First-principles data

With rev-vdW-DF2, we obtain for S replacing Se (S_Se) in a sheet of MgPSe₃ (site fraction 1/24) a valence band maximum below the vacuum level of 6.12 eV.
Calculations on the tetragonal BaAu₂ (1 0 0) surface [I4₁/amd] (d_slab = 8.9 Å) with r2SCAN yield an average nearest-neighbor distance ⟨dNN⟩ of 2.908 angstrom, a film thickness (nucleus to nucleus) of 6.640 angstrom and a minimum nearest-neighbour distance of 2.684 angstrom.
Calculations on orthorhombic Ag₂GeTe₃ [Imm2] with SevenNet-0 (machine-learned potential) (remark: without LO-TO splitting) yield an ω_max(Γ) of 208 cm-1.
With PBEsol, we obtain for orthorhombic Pd₂NiSe₄ [Imma] a N(E) within ~0.4 eV of EF of 0.532 states/eV per atom.